Simulation summary

Ir(MeCp)(cod) adsorbed on Ir(100), cod: 1,5-cyclooctadiene
functional: optB88-vdW//rev-vdW-DF2
remark: the same calculation in rev-vdW-DF2 missed its lab check on binding energies
ΔG_ads (harmonic approximation, 200 °C, 10 Pa): -0.34 eV
ΔG_ads (harmonic approximation, 300 °C, 10 Pa): -0.06 eV
ΔG_ads (harmonic approximation, 400 °C, 10 Pa): 0.23 eV

bare C54-TiSi2(001), Cl atom (bonded to Ti of the surface; one of 3 alike) of reacted InCl3 (split into In (on Si) and 3 × Cl (on Ti)), coverage 0.64 per nm²
functional: RPBE ΔSCF on r2SCAN+rVV10 geometries
remark: not checked against measurements; the thin slab distorts; the surface is metastable, as it has a lower form; other products may be lower
Cl 2p3/2 binding energy shift relative to Cl bonded to In in gas-phase InCl3 (work function of the adsorbate-free surface added): -3.82 eV